First-principles data

HSE06 run on Cu2GaAlSe4 [I-4], (110) surface, ending in CuAlSe2 over CuGaSe2, from the bulk band edges finished: electron affinity = 4.08 eV
r2SCAN with HSE06 band edges run on Y4Al2O9 [P21/c], interstitial Y finished: ZPL energy for hole capture by the +2 charge state = 4.92 eV, reorganisation energy λ for hole capture by a centre of charge +2 = 1.30 eV, average phonon energy for hole capture in charge state +2 = 60 meV, S (Huang–Rhys, lower bound) for h⁺ capture at q = +2 = 21.6, classical hole capture barrier (q = +2) = 2.53 eV, photoluminescence peak energy for radiative recombination of a valence-band hole with the defect in charge state +2 = 3.63 eV